Computed values

Ba<sub>2</sub>MgAg<sub>6</sub>Ga in R-3m, rhombohedral; r²SCAN; average volume of barium atoms by Bader partitioning 31.2 Å3; average volume of magnesium atoms by Bader partitioning 8.8 Å3; average volume of silver atoms by Bader partitioning 28.2 Å3; average volume of gallium atoms by Bader partitioning 18.5 Å3
BiFeO<sub>3</sub> in C2/m, monoclinic; r²SCAN+U; average volume of bismuth atoms by Bader partitioning 17.6 Å3; average volume of iron atoms by Bader partitioning 7.6 Å3; average volume of oxygen atoms by Bader partitioning 12.1 Å3
C22H32N12O10Zn in P-1; r²SCAN+rVV10; average volume of zinc atoms by Bader partitioning 8.7 Å3; average volume of carbon atoms by Bader partitioning 8.4 Å3; average volume of oxygen atoms by Bader partitioning 16.7 Å3; average volume of nitrogen atoms by Bader partitioning 13.0 Å3; average volume of hydrogen atoms by Bader partitioning 4.4 Å3
NaFe(SeO<sub>4</sub>)<sub>2</sub> in C2/m, monoclinic; r²SCAN+U; average volume of sodium atoms by Bader partitioning 9.0 Å3; average volume of iron atoms by Bader partitioning 7.5 Å3; average volume of selenium atoms by Bader partitioning 8.3 Å3; average volume of oxygen atoms by Bader partitioning 15.7 Å3
tetragonal HfH<sub>2</sub>; r²SCAN; average volume of hafnium atoms by Bader partitioning 13.8 Å3; average volume of hydrogen atoms by Bader partitioning 6.0 Å3
La<sub>4</sub>ZnIn in C2/m, monoclinic; r²SCAN; average volume of lanthanum atoms by Bader partitioning 31.2 Å3; average volume of zinc atoms by Bader partitioning 29.8 Å3; average volume of indium atoms by Bader partitioning 37.6 Å3
BaPt<sub>2</sub>In<sub>2</sub> in I4/mmm, tetragonal; r²SCAN; average volume of barium atoms by Bader partitioning 26.7 Å3; average volume of platinum atoms by Bader partitioning 27.7 Å3; average volume of indium atoms by Bader partitioning 22.1 Å3
Ca2MnRh2 in C2/c; r²SCAN; average volume of calcium atoms by Bader partitioning 14.3 Å3; average volume of manganese atoms by Bader partitioning 18.8 Å3; average volume of rhodium atoms by Bader partitioning 28.5 Å3
NiGa<sub>4</sub> in Im-3m, cubic; r²SCAN; average volume of nickel atoms by Bader partitioning 12.9 Å3; average volume of gallium atoms by Bader partitioning 17.9 Å3
La<sub>5</sub>As<sub>4</sub>N in I4, tetragonal; r²SCAN+rVV10; average volume of lanthanum atoms by Bader partitioning 22.9 Å3; average volume of arsenic atoms by Bader partitioning 34.7 Å3; average volume of nitrogen atoms by Bader partitioning 21.6 Å3
LaYTe3 in Pnma; r²SCAN+rVV10; average volume of lanthanum atoms by Bader partitioning 22.9 Å3; average volume of yttrium atoms by Bader partitioning 16.7 Å3; average volume of tellurium atoms by Bader partitioning 40.6 Å3
Sc<sub>3</sub>Au<sub>4</sub>Si<sub>2</sub> in C2/m, monoclinic; r²SCAN; average volume of scandium atoms by Bader partitioning 11.0 Å3; average volume of gold atoms by Bader partitioning 24.5 Å3; average volume of silicon atoms by Bader partitioning 16.2 Å3
Hf6Co2Pt in Immm; r²SCAN; average volume of hafnium atoms by Bader partitioning 16.7 Å3; average volume of cobalt atoms by Bader partitioning 19.0 Å3; average volume of platinum atoms by Bader partitioning 29.2 Å3
Ac<sub>2</sub>CuRuO<sub>6</sub> in I4/m, tetragonal; r²SCAN+U; average volume of copper atoms by Bader partitioning 8.6 Å3; average volume of actinium atoms by Bader partitioning 20.2 Å3; average volume of ruthenium atoms by Bader partitioning 10.2 Å3; average volume of oxygen atoms by Bader partitioning 11.7 Å3
Mg<sub>2</sub>Ir<sub>5</sub>B<sub>2</sub>As in P4/mbm, tetragonal; r²SCAN; average volume of magnesium atoms by Bader partitioning 5.1 Å3; average volume of iridium atoms by Bader partitioning 18.9 Å3; average volume of boron atoms by Bader partitioning 6.4 Å3; average volume of arsenic atoms by Bader partitioning 13.2 Å3
Sn<sub>2</sub>SbSe in P4mm, tetragonal; r²SCAN+rVV10; average volume of tin atoms by Bader partitioning 25.0 Å3; average volume of antimony atoms by Bader partitioning 32.6 Å3; average volume of selenium atoms by Bader partitioning 30.2 Å3